Computed values

PET-OMat-S (machine-learned potential) gives Mn₂Ni₄Zn₃ (110) (C2/m) (9.9 Å thick film) a surface energy of 1.83 J/m2. HSE06 hybrid DFT predicts that Cu₂LaSbO₂SSe (Imm2) has a volume of 16.7 Å³/atom. vdW-DF-cx gives Rb₄Au₂O (010) (C2/m) (6.5 Å thick film) a calculated band gap of 1.44 eV. vdW-DF gives a (11-20) slab of magnesium monoxide (MgO) (P6₃mc) (8.1 Å thick film) a calculated smallest direct gap of 3.049 eV. When bulk MgO (rock-salt, Fm-3m) is measured, the band gap is 7.8 eV (approximate). GGA-PBEsol predicts that Zn substituting for Ga in La5Ru3Ga2 (I213) (1 in 8) (remark: doubtful: the moment doesn't fit the electron count, so bands are partly filled on this k-mesh) has a net spin moment of the cell of 0.783 μB and a largest spin moment on one atom of 0.016 μB. GGA-PBEsol gives ordered Ti₄Si₀.₅Ge₀.₅C₂S (Imm2) a formation energy of -1.13 eV/atom. r²SCAN+D3(BJ)-ATM gives Cs₂VF₄ (001) (I4/mmm) (21.9 Å thick film) (remark: not the ground state) a largest spin moment on one atom of 2.417 μB. HISS gives In₈Al (100) (I4/mmm) (10.1 Å thick film) a work function of 3.92 eV. r2SCAN meta-GGA predicts that a neutral vacant silicon site (next to 1 Ge, 4 Si, 1 Ta and 4 W) in TaWGeSi₃ (P4mm) (pure-element reservoirs, 24-atom supercell) has a formation energy of 2.99 eV. GGA-PBEsol predicts that In₅Ga₂N₇ (I-4m2) has a shear modulus (Hill average) of 62.67 GPa, a Young's modulus (Hill average) of 164.7 GPa, an elastic constant C11 of 251.3 GPa, an elastic constant C12 of 65.66 GPa and an elastic constant C13 of 124.1 GPa. GGA-PBEsol gives ordered Mg₀.₅Zn₀.₅SiAs₂ (Ama2) a density of 4.074 g/cm³, a mean distance to the nearest neighbour of 2.376 Å, a lattice constant a of 7.994 Å, a lattice constant b of 8.079 Å, a lattice constant c of 11.25 Å and a mean distance from Zn to its 4 nearest neighbours of 2.480 Å. GGA-PBEsol gives the (110) surface of MnRuNiGa (F-43m) (4.1 Å film) a work function of 4.72 eV.